DFT results

Compound	Space group	Case	Functional	Result
Cs2Rb3KTa2O8	R3	-	PBE0	calculated band gap 5.63 eV
ScSbO4	I-4m2	-	DFT-r2SCAN	calculated band gap 3.48 eV
Zn2Cu2SiS2Cl2	I-4m2	-	DFT-HSE06	calculated band gap 2.69 eV
InAu3Ag2	R32	-	DFT-r2SCAN	volume 18.0 Å³/atom
Tl3TaSe4	I-43m	-	r2SCAN+rVV10	formation energy -0.68 eV/atom
AlKHF3	Cmmm	-	r2SCAN+rVV10	net magnetic moment 0.00 μB/atom
SnNaKSi3As6	P-1	-	DFT-r2SCAN	formation energy -0.30 eV/atom
Ag3O	P-31m	-	r2SCAN+rVV10	density 9.42 g/cm³; energy above competing phases -44 meV/atom; cohesive energy 3.23 eV/atom; states at Fermi level 0.14 per eV per atom
Ga4CdAs2Se4(031)	C222	-	r2SCAN+rVV10	surface energy 0.66 J/m2
GeB2As4O11	C2	-	DFT-HSE06	volume 25.0 Å³/atom
Ir7SnCuBi4Te3Se8	R3	temperature: 300	Boltzmann equation in PET-MAD, on a structure that the potential relaxed and DFT didn't	share of the lattice thermal conductivity that is tunnelling between modes at 300 K by the Boltzmann equation in a learned potential 6.00 %; share of the heat-carrying phonons' scattering that is by four-phonon collisions at 300 K by the Boltzmann equation in a learned potential 14.5 %; free path beyond which half of the heat is carried at 300 K by the Boltzmann equation in a learned potential 69.7 nm; lattice thermal conductivity along a at 300 K by the Boltzmann equation in a learned potential 2.55 W/(m K); lattice thermal conductivity along b at 300 K by the Boltzmann equation in a learned potential 2.55 W/(m K); lattice thermal conductivity along c at 300 K by the Boltzmann equation in a learned potential 3.04 W/(m K)
SnMnCdO4	P4122	temperature: 300, grain: 50	Boltzmann equation in PET-OMat, on a structure that the potential relaxed and DFT didn't	mean lattice thermal conductivity in grains of 50 nm at 300 K by the Boltzmann equation in a learned potential 2.62 W/(m K)